| Formula | Space group | System | Theory | Remark | Lattice thermal conductivity (LTC) at T = 200 K [W m-1 K-1] | Lattice thermal conductivity (LTC) at T = 400 K [W m-1 K-1] | Lattice thermal conductivity (LTC) at T = 600 K [W m-1 K-1] |
|---|---|---|---|---|---|---|---|
| 4H-SiC | P6₃mc, #186 | N-for-C substitution, 4H polytype, hexagonal (h) C site, charge +1, no free-carrier scattering, 1e20 defects/cm³, averaged over directions | PBEsol (partly with r²SCAN force constants) + T-matrix and Boltzmann transport | the same calculation in r2SCAN missed its lab check on dopants that give free carriers; the defect's scattering is probably a little low | 869 | 262 | 152 |